DFT results

Calculations on As on Ga's site near the interface of pseudomorphic In0.5Ga0.5As on InP(001) (5.2 Å into the In0.5Ga0.5As from interface 1, at a site bonded to 4 As) with DFT (r2SCAN) (remark: one site in one model; one charge is only metastable; the same calculation in HSE06 missed its lab check) yield a +2/+1 CTL relative to the In0.5Ga0.5As VBM of -0.05 eV and a +1/0 CTL relative to the In0.5Ga0.5As VBM of 0.25 eV.
With TASK, we obtain for V_Ga near the interface of Al2O3 with the (110) face of In0.5Ga0.5As (IF 1, upper (110) In0.5Ga0.5As face against Al2O3, depth 1.0 Å in In0.5Ga0.5As, NN: 3 As, 1 O) (remark: one site in one model; a metastable level in HSE06; the defect moves or rebonds away from this site; includes a wider rearrangement of the stack; not converged with the cell's size; the same calculation in HSE06 missed its lab check) a +1/0 CTL relative to the In0.5Ga0.5As VBM of 0.34 eV.